crystal & system & theory & remark & result \\
\hline
the reaction HCOOH* → HCO* + OH* on Ru(0001) precovered with 5.9 O per nm² & 1.02 nm² cell & harmonic transition-state theory on r2SCAN+rVV10//rev-vdW-DF2 & the same calculation in rev-vdW-DF2 missed its lab check on clean surfaces' barriers; the barrier may be too high, as the path starts above the reactants' lowest state & log₁₀ of the forward rate constant kf (s⁻¹) at 200 °C 3.2; log₁₀ of the forward rate constant kf (s⁻¹) at 300 °C 4.8; log₁₀ of the forward rate constant kf (s⁻¹) at 400 °C 5.9; log10 kb (s⁻¹ per site, unit coverages) at 300 °C 5.3 \\
the reaction MoF5* → MoF4* + F* on Mo(110) precovered with 14.3 Zn per nm² & 1.12 nm² cell & harmonic transition-state theory on r2SCAN+rVV10//rev-vdW-DF2 & the same calculation in rev-vdW-DF2 missed its lab check on clean surfaces' barriers; the barrier may be too high, as the path starts above the reactants' lowest state; may be too fast, as any rise to the separated fragments isn't counted & log₁₀ of the forward rate constant kf (s⁻¹) at 200 °C 8.6; log₁₀ of the forward rate constant kf (s⁻¹) at 300 °C 9.5; log₁₀ of the forward rate constant kf (s⁻¹) at 400 °C 10.1; log₁₀ of the surface reaction probability per collision from the gas phase at 300 °C 0.0 \\
the reaction CH3OH* → CH2OH* + H* on Rh(211) precovered with 1.7 (EtCp) per nm² & 1.78 nm² cell & harmonic transition-state theory on r2SCAN+rVV10//rev-vdW-DF2 & the same calculation in rev-vdW-DF2 missed its lab check on clean surfaces' barriers; the slab's lower magnetic state isn't used & log₁₀ of the forward rate constant kf (s⁻¹) at 200 °C 8.0; log₁₀ of the forward rate constant kf (s⁻¹) at 300 °C 8.6; log₁₀ of the forward rate constant kf (s⁻¹) at 400 °C 9.1; log10 kb (s⁻¹ per site, unit coverages) at 300 °C 5.3 \\
reaction Ir(EtCp)(cod)* + O* → Ir(cod)* + cyclo[C(CH2CH3)(O)CHCHCHCH]* on Ir(100) & cod: 1,5-cyclooctadiene & harmonic transition-state theory on optB88-vdW//rev-vdW-DF2 & the same calculation in rev-vdW-DF2 missed its lab check on barriers; the path may rise further; only an estimate, as no saddle converged & base-10 logarithm of the per-site forward rate constant in s⁻¹ at 200 °C and unit coverages 7.8; base-10 logarithm of the per-site forward rate constant in s⁻¹ at 300 °C and unit coverages 8.6; base-10 logarithm of the per-site forward rate constant in s⁻¹ at 400 °C and unit coverages 9.2; log10 kb (s⁻¹ per site, unit coverages) at 300 °C -18.3 \\
the reaction AlI3* + CuI* → AlI4* + Cu* on Al/Cu-terminated η2-CuAl(001) (axes b < c < a) & - & harmonic transition-state theory on optB88-vdW//rev-vdW-DF2 & the same calculation in rev-vdW-DF2 missed its lab check on barriers; only an estimate, as no saddle converged; further bonds break past the saddle & base-10 logarithm of the per-site forward rate constant in s⁻¹ at 200 °C and unit coverages 2.0; base-10 logarithm of the per-site forward rate constant in s⁻¹ at 300 °C and unit coverages 3.9; base-10 logarithm of the per-site forward rate constant in s⁻¹ at 400 °C and unit coverages 5.3; log10 kb (s⁻¹ per site, unit coverages) at 300 °C 6.7 \\
reaction Cu(acac)2* + H* → Cu(acac)* + Hacac* on Al-terminated θ-CuAl2(001) & Hacac: acetylacetone (enol), acac: acetylacetonate & harmonic transition-state theory on optB88-vdW//rev-vdW-DF2 & the same calculation in rev-vdW-DF2 missed its lab check on barriers; the surface itself rearranges & base-10 logarithm of the per-site forward rate constant in s⁻¹ at 200 °C and unit coverages -12.0; base-10 logarithm of the per-site forward rate constant in s⁻¹ at 300 °C and unit coverages -7.5; base-10 logarithm of the per-site forward rate constant in s⁻¹ at 400 °C and unit coverages -4.3 \\
the reaction Mo((CH3)3CN)2(N(CH3)2)2* → Mo((CH3)3CN)2(CH3NCH2)(N(CH3)2)* + H* on Si-terminated tetragonal MoSi2(112) precovered with 1.8 (CH3)3CN per nm² & 1.65 nm² cell & harmonic transition-state theory on optB88-vdW//rev-vdW-DF2 & the same calculation in rev-vdW-DF2 missed its lab check on clean surfaces' barriers; the surface itself rearranges; the barrier may be far too high, as the path may not begin at the reactant's lowest pose; only an estimate, as no saddle converged; may be too fast, as any rise to the separated fragments isn't counted & log₁₀ of the forward rate constant kf (s⁻¹) at 200 °C 5.3; log₁₀ of the forward rate constant kf (s⁻¹) at 300 °C 6.7; log₁₀ of the forward rate constant kf (s⁻¹) at 400 °C 7.7 \\
AlClI2_ads → AlI2_ads + Cl_ads on aluminum-terminated Ni2Al3(10-11) & - & harmonic transition-state theory on r2SCAN+rVV10//rev-vdW-DF2 & the same calculation in rev-vdW-DF2 missed its lab check on barriers & log₁₀ of the forward rate constant kf (s⁻¹) at 200 °C 7.5; log₁₀ of the forward rate constant kf (s⁻¹) at 300 °C 8.4; log₁₀ of the forward rate constant kf (s⁻¹) at 400 °C 9.0; log10 kb (s⁻¹ per site, unit coverages) at 300 °C 9.7; log₁₀ of the surface reaction probability per collision from the gas phase at 300 °C 0.0 \\